First-principles data

[PBEsol on rescaled r²SCAN geometries] TiSi2 (Fddd), free-standing 0.87 nm thick (111) film, with a the shortest axis and c the longest, 14 atomic layers, both faces Si-terminated and cut 0.28 Å above the next Si layer, with 4.4 F atoms/nm² adsorbed in an ordered layer on the top face, 300 K, current along [10-1] (remark: not checked against measurements): width-normalized ballistic conductance = 3.86 G₀/nm, area-normalized ballistic conductance = 0.346 ×10¹⁵ S/m², ballistic conductance per unit area normalised by its bulk value = 0.591, CRTA conductivity divided by the bulk value at identical τ = 0.356